unpassivated Cu(111) surface, reaction SiH4 → SiH3* + H* (dissociative adsorption), surface supercell of 0.88 nm² / r2SCAN+rVV10 / Bader atomic charge Q(Cu) of the reacting atom in the transition-state structure -0.07 e / Bader atomic charge Q(Si) of the reacting atom in the transition-state structure 2.13 e / Bader atomic charge Q(H) of the reacting atom in the transition-state structure -0.32 e
silicon-rich hydrogenated amorphous silicon nitride (SiN:H) with 13% H (modelled as Si52N56H16), reaction Si-Si + HF → Si-F + H-Si of one molecule with one Si-Si bond, at one 2.41 Å bond picked as typical, with the attacked Si bonded to 1 H, 2 N and 1 Si, and the leaving Si to 3 N and 1 Si at angles of 107°, 110° and 111° to the bond, with the molecule beside it, before it reacts / r2SCAN+rVV10 (remark: the glass is a bond-switching model) / net atomic charge on the attacked Si (Bader) 2.18 e / q_Bader(leaving Si) 2.37 e / QTAIM charge of the molecule's F atom -0.81 e / transferred-H Bader charge 0.68 e
beta-Ga₂O₃ (C2/m), nearest-neighbor Ti_Ga–N_O pair, lowest-energy structure taken separately for each charge / r2SCAN (remark: the pair may not be bound; not checked against measurements) / defect relaxation volume in charge state +2 at E_F = E_VBM 5.1 Å^3 / relaxation volume in charge state +2 with the Fermi level at the conduction band minimum 19.6 Å^3 / rate of change of the formation energy with equibiaxial tensile strain in (001), charge +2, Fermi level at the top of the valence band -207 meV/% / dE_f/dε (uniaxial stress ∥ [100], tensile ε > 0, q = +2, E_F = E_VBM) -97 meV/%
Al(111) (clean surface), Mo atom (in Cl3Mo; bonded to 3 Cl, and to 7 Al of the surface) of the adsorbed product of the step MoCl4* → MoCl3* + Cl* (earlier: MoCl5 dissociates at its bond to Cl), θ = 0.91 nm⁻² / r2SCAN on r2SCAN+rVV10 geometries (remark: the product may have lower forms) / ground-state QTAIM charge of Mo -1.97 e / Bader charge on core-ionised Mo, counting the hole's positive charge -2.15 e / increase in the adsorbate's Bader electron population with the core hole (an overestimate of the charge transfer) 1.13
monoclinic HfO2 (P21/c), Cr on Hf's site, net spin 1 μB at charge +1 and 2 μB at charge 0 / HISS (remark: the host also self-traps holes; such values missed their lab check) / vertical absorption energy for exciting a valence band electron to the defect at charge +1 2.20 eV
an extra Ni atom in hydrogenated amorphous silicon nitride (SiN:H) with 20% H, charge 0, mean over cells' lowest sites / r2SCAN (remark: this method missed its lab check; the glass is a bond-switching model) / nearest-neighbour distance from Ni 1.51 Å
transformation of SiF₂(GeH₃)₂ plus H₂O into SiF₂(OH)(GeH₃) plus GeH₄ under aqueous conditions, undissociated solutes at 1 mol L⁻¹ in pure water, no explicit solvent molecules / LC-ωPBE-D3(BJ)/SMD//B3LYP-D4 (remark: checked against only a few measurements) / G(products) − G(reactants) at 25 °C -105.5 kJ mol⁻¹
ionizing electron–GaH₃(AsH₃) collision producing GaH₃ + AsH₃⁺ + 2e in the gas phase / B2GP-PLYP-D3(BJ)//ωB97X-D3(BJ) (remark: not checked against measurements) / thermodynamic threshold (T = 0 K) 10.07 eV
amorphous In-Ga-Zn oxide (In:Ga:Zn = 5:1:6), Zn atom (bonded to 4 O at 1.93 to 2.01 Å) (the higher in coupling of 2 such), defect-free, quenched sample 1 / r2SCAN (remark: such values missed their lab check; a learned potential made the glass) / C_Q (e²qQ/h) of ⁶⁷Zn 26.9 MHz / quadrupolar asymmetry parameter η_Q 0.61
gas-phase dissociation GaMe2(NHMe) → GaMe(NHMe) + CH3 / PBE0-D3(BJ)//ωB97X-D3(BJ) (remark: not checked against measurements) / bond strength (BDE, 0 K) 3.18 eV
LuNi2Ge2 (I4/mmm) / r2SCAN + SOC (remark: not checked against measurements) / specific Sharvin conductance, (001) plane 0.765 ×10¹⁵ S/m² / specific Sharvin conductance, (100) plane 0.639 ×10¹⁵ S/m² / specific Sharvin conductance, (110) plane 0.619 ×10¹⁵ S/m² / specific Sharvin conductance, (101) plane 0.680 ×10¹⁵ S/m² / specific Sharvin conductance, (111) plane 0.643 ×10¹⁵ S/m² / orientation-averaged ballistic conductance per unit area 0.695 ×10¹⁵ S/m²
nitrided SiO2 on Si(001), Si atom (bonded to 4 O at 1.60 to 1.65 Å; 5.8 Å into the amorphous SiO2 from the interface) in a stack / HSE06 ΔSCF (remark: atoms' shifts narrowly missed their lab check; one small model of the interface; the frozen core made Si's shifts 12% too large in test molecules; includes this model's interface dipole) / Si 2p core-electron binding energy shift (ΔCEBE), with the average inside the silicon set to zero 4.24 eV
gas-phase reaction CF3Cl → CF2Cl + F / ωB97M(2)//PBE0-D3(BJ) / bond dissociation enthalpy (BDE) at 298 K 510.4 kJ mol⁻¹
bare W(110) slab, Mo(CO)6 adsorbed on a full inhibitor layer of trimethylamine (bound by NMe3 → C3H8N* + ½ H2; 3.4 per nm²), less one molecule per cell,, supercell area of 1.48 nm² / transition-state theory on r2SCAN+rVV10 (remark: not checked against measurements; with estimated vibrations) / log10[k_des,mol (s⁻¹)] at 150 °C 11.5
PtSi (Pnma), (110)-oriented surface, outer planes as cut: Si/Pt/Pt/Si at depths of 0.0/0.5/0.6/1.1 Å, axes: 5.7 × 3.6 × 6.0 Å / optB88-vdW//rev-vdW-DF2 (remark: not checked against measurements) / surface energy σ 1.47 J m⁻²
polar orthorhombic (Pca21) Hf₀.₅Zr₀.₅O₂ with Mn on 3.12% of the cation sites and compensating vacancies on 1.56% of the O sites, unstressed, one Zr₁₆Hf₁₅MnO₆₃ SQS, uniform polarization inversion, polar → tetragonal → reversed polar / r2SCAN+rVV10 (remark: not checked against measurements) / barrier height for polarization switching 50.2 meV per formula unit / energy of the polarization-reversed state with respect to the starting state, for a fixed dopant arrangement 11.7 meV per formula unit / P_s = ΔP/2 along the c axis 49.8 μC/cm²